Relaxed structures from a DFT study of these cases:
- bulk wurtzite Al0.67Sc0.33N; ordered alloy with zigzag chains of the rarer cation, stress-free
- bulk fcc Pt; stress-free
- a shorted capacitor of wurtzite Al0.67Sc0.33N (0001) between Pt(111) electrodes; 8 cation planes thick, ordered alloy with zigzag chains of the rarer cation, fcc Pt strained to fit the film, single domain

They can include metastable forms, forms that only their symmetry keeps from distorting, and reference structures, such as a clean host or a free molecule. Many lattices were held, and may come from another functional. Learned potentials proposed many of the starting structures, and made any amorphous part.

A periodic stack of film and electrode (16 Al, 24 N, 1 O, 20 Pt and 8 Sc atoms), relaxed in r2SCAN+rVV10 with its third lattice vector free:
69
Lattice="5.6364 0 0 -2.8182 4.9051 0 1.9366 0.0729 31.6238" pbc="T T T"
Al 2.819 1.662 0.006
Al 0 3.222 0.007
N 2.896 1.775 1.894
N 0.078 3.111 1.893
N 2.663 4.896 2.023
Sc -0.894 4.896 2.343
Al 4.679 1.66 2.454
Al 1.862 3.227 2.452
N 4.607 1.766 4.344
N 1.789 3.121 4.342
N -0.804 4.896 4.54
Sc 2.749 4.895 4.828
Al 2.826 1.672 4.915
Al 0.009 3.215 4.914
N 2.903 1.771 6.804
N 0.087 3.115 6.804
N 2.675 4.895 7.016
Sc -0.872 4.895 7.286
Al 4.681 1.674 7.382
Al 1.864 3.213 7.387
N 4.606 1.773 9.261
N 1.787 3.112 9.271
N -0.797 4.895 9.5
Sc 2.738 4.898 9.752
Al 2.838 1.681 9.856
Al 0.012 3.201 9.857
N 2.926 1.789 11.736
N 0.093 3.089 11.739
N 2.659 4.897 11.965
Sc -0.858 4.897 12.152
Al 1.862 3.202 12.326
Al 4.68 1.676 12.363
N 1.784 3.081 14.207
N 4.608 1.786 14.282
N -0.746 4.88 14.297
Sc 2.807 4.861 14.605
Al 0.026 3.253 14.75
Al 2.796 1.634 14.808
O 0.088 3.132 16.637
N 2.826 1.747 16.694
N 2.693 4.877 16.699
Al 4.661 1.6 17.077
Al 1.923 3.272 17.375
Sc -0.978 4.945 17.523
N 4.729 1.761 18.904
Pt 1.887 3.375 19.822
Pt 6.221 0.933 19.922
Pt 4.695 3.464 19.919
Pt 3.294 0.88 19.961
Pt 1.911 0.11 22.183
Pt 4.733 0.093 22.236
Pt 0.504 2.569 22.237
Pt 3.304 2.568 22.238
Pt 1.895 1.742 24.487
Pt 4.716 1.73 24.469
Pt 0.495 4.19 24.48
Pt 3.308 4.181 24.468
Pt 6.07 0.889 26.675
Pt 3.328 0.964 26.703
Pt 4.755 3.316 26.674
Pt 1.897 3.377 26.791
Pt 1.889 0.068 28.716
Pt 0.584 2.383 29.042
Pt 3.397 2.654 29.044
Pt 1.718 4.933 29.139
N 0.861 1.908 31.064
N 3.683 3.121 31.064
N 1.209 4.969 31.279
Sc 4.697 4.968 31.373

A periodic stack of film and electrode (16 Al, 24 N, 1 O, 20 Pt and 8 Sc atoms), relaxed in r2SCAN+rVV10 with its third lattice vector free:
69
Lattice="5.6364 0 0 -2.8182 4.9051 0 1.2643 0.1525 31.8571" pbc="T T T"
Al 2.926 1.654 -0.002
N 2.965 1.825 1.841
N 0.138 3.11 1.836
N 5.519 0.016 1.883
Sc 1.958 0.016 2.309
Al 4.744 1.664 2.433
Al 1.923 3.271 2.424
N 4.674 1.776 4.31
N 1.854 3.156 4.303
N -0.753 4.919 4.478
Al 2.884 1.692 4.905
Al 0.067 3.242 4.906
Sc 2.813 4.917 4.884
N 2.962 1.797 6.788
N 0.145 3.141 6.789
N 2.734 4.921 7.016
Sc -0.808 4.921 7.347
Al 4.737 1.704 7.415
Al 1.92 3.233 7.417
N 4.657 1.804 9.289
N 1.839 3.135 9.291
N -0.739 4.922 9.491
Sc 2.8 4.922 9.819
Al 2.884 1.702 9.914
Al 0.065 3.236 9.913
N 2.961 1.805 11.786
N 0.144 3.135 11.785
N 2.72 4.923 11.968
Sc -0.821 4.922 12.301
Al 4.736 1.699 12.404
Al 1.918 3.241 12.404
N 4.663 1.8 14.282
N 1.845 3.141 14.282
N -0.736 4.922 14.432
Sc 2.819 4.924 14.798
Al 2.88 1.688 14.889
Al 0.063 3.251 14.89
N 2.947 1.788 16.769
N 0.133 3.154 16.772
N 2.71 4.928 16.935
Al 4.731 1.696 17.394
Al 1.921 3.25 17.392
Sc -0.832 4.921 17.421
Pt 4.45 2.526 19.772
Pt 1.655 2.556 19.805
Pt 3.046 4.988 19.778
Pt 0.244 4.991 19.876
Pt 0.221 1.707 22.062
Pt 3.05 1.719 22.128
Pt -1.188 4.173 22.11
Pt 1.654 4.159 22.133
Pt 1.647 0.906 24.343
Pt 4.461 0.888 24.342
Pt 0.231 3.351 24.316
Pt 3.065 3.354 24.369
Pt 1.638 2.533 26.558
Pt 4.493 2.529 26.554
Pt 0.249 4.985 26.613
Pt 3.077 5.02 26.562
Pt 3.099 1.648 28.822
Pt 1.628 4.215 28.82
Pt -1.079 4.233 28.853
Pt 0.259 1.771 28.973
N 3.078 3.33 29.884
N 0.252 1.969 31.16
N 3.048 3.248 31.286
Sc 1.334 0.225 31.481
O 3.39 0.174 31.813
Al 1.247 3.386 31.848
